Computed values

When a film of a-Al0.5Sc0.5O1.29N0.14 on GaN is calculated with dielectric-dependent PBE0 (remark: a learned potential made the glass), the calculated insulator band gap is 5.752 eV.

When a film of a-Zn0.6La0.4O1.2 on Si is calculated with dielectric-dependent PBE0 (remark: a learned potential made the glass; this method failed its lab check), the calculated insulator band gap is 4.307 eV.

When a film of a-Be0.5Zr0.5O1.09N0.27 on ML WS2 is calculated with dielectric-dependent PBE0 (remark: a learned potential made the glass; this method failed its lab check), the calculated insulator band gap is 4.616 eV.

When a film of a-Hf0.9Nd0.1O1.95 on 4H-SiC is calculated with dielectric-dependent PBE0 (remark: a learned potential made the glass; 4f levels left out), the calculated insulator band gap is 6.124 eV.

We ran dielectric-dependent PBE0 on a film of a-Sr0.7Ta0.3O1.45 on 4H-SiC (remark: a learned potential made the glass) and found that its calculated insulator band gap is 5.495 eV.

When a film of a-Ta0.6B0.4O2.1 on 4H-SiC is calculated with dielectric-dependent PBE0 (remark: a learned potential made the glass), the calculated insulator band gap is 6.446 eV.

We ran dielectric-dependent PBE0 on a film of a-Sc0.7Ga0.3O1.5 on 4H-SiC (remark: a learned potential made the glass) and found that its calculated insulator band gap is 5.709 eV.

When a film of a-Si0.7Mg0.3O1.7 on GaN is calculated with dielectric-dependent PBE0 (remark: a learned potential made the glass), the calculated insulator band gap is 8.444 eV.

We ran dielectric-dependent PBE0 on a film of a-Ca0.8Hf0.2O1.2 on GaN (remark: a learned potential made the glass) and found that its calculated insulator band gap is 5.224 eV.

We ran dielectric-dependent PBE0 on a film of a-Y2O3 on 4H-SiC (remark: a learned potential made the glass) and found that its calculated insulator band gap is 5.461 eV.

We ran dielectric-dependent PBE0 on a film of a-Sc2O3 on InGaSb2 (remark: a learned potential made the glass; this method failed its lab check) and found that its calculated insulator band gap is 5.777 eV.

We ran dielectric-dependent PBE0 on a film of a-Nb2Zr2O9 on 4H-SiC (remark: a learned potential made the glass) and found that its calculated insulator band gap is 5.342 eV.